formula	case	theory	remark	result
a-InGaZnO4 at a low density of 4.75 g/cm³	O atom (bonded to 1 In, 1 Ga and 1 Zn; 3.66 Å from the defect) at interstitial H (charge -1; as a hydroxyl; nearest metals Ga at 2.3 Å, In at 2.6 Å, Zn at 3.0 Å, Ga at 3.1 Å and In at 3.1 Å)	r2SCAN meta-GGA	such values missed their lab check; a learned potential made the glass; metals trap two of the electrons, and in HSE06 such forms are almost never as stable as charge +1	¹⁷O QCC (C_Q) 5.03 MHz; EFG tensor asymmetry 0.50
amorphous 5:1:6 indium-gallium-zinc oxide	O atom (bonded to 1 In and 2 Zn; to 2 In and 2 Zn without the defect; 2.61 Å from the defect) at an O vacancy holding one H (charge -1; as H on metal; the missing O was bonded to 4 In; nearest metals In at 1.7 Å, In at 2.2 Å, In at 2.3 Å, In at 2.6 Å and In at 3.7 Å)	LAK on r²SCAN geometries	such values missed their lab check; a learned potential made the glass; it may ionize in a larger cell; metals trap two of the electrons, and in HSE06 such forms are almost never as stable as charge +1	¹⁷O QCC (C_Q) 4.34 MHz
amorphous In-Ga-Zn oxide (In:Ga:Zn = 2:1:1)	O atom (bonded to 3 In; 3.48 Å from the defect) at interstitial H (charge -1; as a hydroxyl; nearest metals Zn at 2.5 Å, Zn at 2.6 Å, In at 2.6 Å, In at 2.8 Å and Ga at 2.8 Å)	LAK on r²SCAN geometries	such values missed their lab check; a learned potential made the glass; metals trap two of the electrons, and in HSE06 such forms are almost never as stable as charge +1; includes a lasting rearrangement of the glass	¹⁷O QCC (C_Q) 4.61 MHz
amorphous gallium zinc oxide with an atomic Ga:Zn ratio of 1:5	O atom (bonded to 4 Zn; 2.61 Å from the defect) at an O vacancy (charge 0; the missing O was bonded to 4 Zn; nearest metals Zn at 1.5 Å, Zn at 1.6 Å, Zn at 2.3 Å, Zn at 2.4 Å and Zn at 3.6 Å)	r2SCAN meta-GGA	such values missed their lab check; a learned potential made the glass	¹⁷O QCC (C_Q) 1.99 MHz; EFG tensor asymmetry 0.75
amorphous 3:1:2 indium-gallium-zinc oxide	O atom (bonded to 4 In; 3.65 Å from the defect) at an O vacancy (charge +2; the missing O was bonded to 1 In, 2 Ga and 1 Zn; nearest metals Zn at 2.0 Å, In at 2.1 Å, Ga at 2.2 Å, Ga at 2.3 Å and In at 3.7 Å)	HSE06 on r²SCAN geometries	such values missed their lab check; a learned potential made the glass; includes a lasting rearrangement of the glass	¹⁷O QCC (C_Q) -3.01 MHz
amorphous 1:1:2 indium-gallium-zinc oxide	O atom (bonded to 1 In, 1 Ga and 1 Zn at 1.89 to 2.08 Å), defect-free, quenched sample 5	HSE06 on r²SCAN geometries	such values missed their lab check; a learned potential made the glass; the sign means little, as η is near 1	¹⁷O QCC (C_Q) 4.42 MHz
amorphous gallium zinc oxide with an atomic Ga:Zn ratio of 1:2	O atom (bonded to 1 Ga and 3 Zn; 3.32 Å from the defect) at an O vacancy (charge +2; the missing O was bonded to 2 Ga and 2 Zn; nearest metals Ga at 2.1 Å, Zn at 2.4 Å, Zn at 2.8 Å, Ga at 3.0 Å and Zn at 3.4 Å)	r2SCAN meta-GGA	such values missed their lab check; a learned potential made the glass; includes a lasting rearrangement of the glass	¹⁷O QCC (C_Q) 2.52 MHz; EFG tensor asymmetry 0.24
amorphous In-Ga-Zn oxide (In:Ga:Zn = 10:1:1)	O atom (bonded to 3 In at 2.05 to 2.09 Å), defect-free, quenched sample 2	HSE06 on r²SCAN geometries	such values missed their lab check; a learned potential made the glass	¹⁷O QCC (C_Q) 5.29 MHz